Calculated properties

We ran DFT (PBEsol) on a neutral Tl monovacancy (5-fold site) in Tl₂Se₂O₅ in No. 1 (supercell of 27 atoms) (remark: doubtful) and found that its net spin moment of the cell is 0.333 μB and its largest spin moment on one atom is 0.080 μB. When a (110)-oriented BaCuMnSe₃ surface in No. 63 (thickness t = 3.8 Å) is calculated with r2SCAN+rVV10 (remark: doubtful: it includes the strain energy of another functional's geometry), the surface energy is 0.53 J/m2. We ran r2SCAN+D3(BJ) on a sheet of InGeTe3 in P-31m (2 layers) and found that its ionization energy is 5.47 eV. We ran OFR2 on a neutral B monovacancy in La₅B₂N₄O₂ in No. 2 (26-atom supercell, referenced to the pure elements) (remark: doubtful: it includes the strain energy of another functional's geometry) and found that its formation energy is 3.02 eV.